DFT results

According to r2SCAN meta-GGA, NbMn2Ni9 (P4/mmm) has an elongation of the equilibrium crystal shape of 1, a flatness of the crystal's equilibrium form of 1.04, a surface energy weighted by Wulff facet area fractions of 2.34 J m⁻², an energy of formation of a 5 nm nanocrystal of 0.001 eV/atom and an ECS sphericity of 0.94.

At the r2SCAN+rVV10 level, YInTe2 (R3m) shows an elongation of the equilibrium crystal shape of 1.

At the r2SCAN meta-GGA level, Sc5PS4 (Immm) shows an elongation of the equilibrium crystal shape of 1.01, a flatness of the crystal's equilibrium form of 1, a surface area fraction of the dominant form on the equilibrium crystal shape of 67 %, a surface energy weighted by Wulff facet area fractions of 0.69 J m⁻², an energy of formation of a 5 nm nanocrystal of -1.941 eV/atom and an ECS sphericity of 0.81.

At the r2SCAN+rVV10 level, Pd5HgSb (P4/mmm) shows an elongation of the equilibrium crystal shape of 1, a flatness of the crystal's equilibrium form of 1.07, a surface energy weighted by Wulff facet area fractions of 1.493 J m⁻², an energy of formation of a 5 nm nanocrystal of -0.128 eV/atom and an ECS sphericity of 0.97.

According to r2SCAN meta-GGA, AgSnF6 (P-1) has an elongation of the equilibrium crystal shape of 1.1, a flatness of the crystal's equilibrium form of 1.65, a surface area fraction of the dominant form on the equilibrium crystal shape of 45 %, a surface energy weighted by Wulff facet area fractions of 0.27 J m⁻², an energy of formation of a 5 nm nanocrystal of -2.132 eV/atom and an ECS sphericity of 0.792.

According to r2SCAN meta-GGA, Zr4N (Cmce) has an elongation of the equilibrium crystal shape of 1.04, a flatness of the crystal's equilibrium form of 1.09, a surface area fraction of the dominant form on the equilibrium crystal shape of 36.4 %, a surface energy weighted by Wulff facet area fractions of 1.92 J m⁻², an energy of formation of a 5 nm nanocrystal of -0.536 eV/atom and an ECS sphericity of 0.96.

According to r2SCAN meta-GGA, spinel AlV2O4 (Fd-3m) has an elongation of the equilibrium crystal shape of 1.02, a flatness of the crystal's equilibrium form of 1, a surface energy weighted by Wulff facet area fractions of 1.96 J m⁻², an energy of formation of a 5 nm nanocrystal of -2.676 eV/atom, an ECS sphericity of 0.96 and an area fraction of {001} facets in the Wulff shape of 3.3 %.

At the r2SCAN meta-GGA level, Na2TiF5 (P2_1/c) shows an elongation of the equilibrium crystal shape of 1.26, a flatness of the crystal's equilibrium form of 1.04, a surface area fraction of the dominant form on the equilibrium crystal shape of 39 %, a surface energy weighted by Wulff facet area fractions of 0.395 J m⁻², an energy of formation of a 5 nm nanocrystal of -3.307 eV/atom and an ECS sphericity of 0.88.

According to r2SCAN+rVV10, Rb3CuSe2 (R-3c) has an elongation of the equilibrium crystal shape of 1.411, a flatness of the crystal's equilibrium form of 1, a surface area fraction of the dominant form on the equilibrium crystal shape of 51 %, a surface energy weighted by Wulff facet area fractions of 0.30 J m⁻², an energy of formation of a 5 nm nanocrystal of -0.940 eV/atom and an ECS sphericity of 0.90.

At the r2SCAN+rVV10 level, melilite-type Ba2MgGe2O7 shows an elongation of the equilibrium crystal shape of 1, a flatness of the crystal's equilibrium form of 1.236, a surface area fraction of the dominant form on the equilibrium crystal shape of 33 %, a surface energy weighted by Wulff facet area fractions of 1.10 J m⁻², an energy of formation of a 5 nm nanocrystal of -2.507 eV/atom and an ECS sphericity of 0.95.

According to r2SCAN meta-GGA, ZrRuAs (P-62m) has an elongation of the equilibrium crystal shape of 1, a flatness of the crystal's equilibrium form of 1.07, a surface area fraction of the dominant form on the equilibrium crystal shape of 74 %, a surface energy weighted by Wulff facet area fractions of 1.53 J m⁻², an energy of formation of a 5 nm nanocrystal of -0.742 eV/atom and an ECS sphericity of 0.92.

At the r2SCAN meta-GGA level, MoP4 (C2/c) shows an elongation of the equilibrium crystal shape of 1.15, a flatness of the crystal's equilibrium form of 1.001, a surface area fraction of the dominant form on the equilibrium crystal shape of 42 %, a surface energy weighted by Wulff facet area fractions of 1.11 J m⁻², an energy of formation of a 5 nm nanocrystal of -0.242 eV/atom and an ECS sphericity of 0.90.